According to HISS, Co2PdNi (11-20) (space group P-6m2, No. 187) (5.1 Å film) has a computed band gap of 0.00 eV.
At the r2SCAN+rVV10 level, V5W4Cr (1 1 0) (space group P4/mmm, No. 123) (8.5 Å film) shows a work function of 4.96 eV.